DFT results

When CdSb-type zinc monoarsenide (carriers: holes, per-atom: 0.05) is calculated with PBEsol, the superconducting temperature with 0.05 holes per atom is 0.1 K, the superconducting temperature by anisotropic theory with 0.05 holes per atom is 0.1 K, the electron-phonon coupling λ with 0.05 holes per atom is 0.32 and the logarithmic mean energy of the phonons that couple with 0.05 holes per atom is 13.6 meV.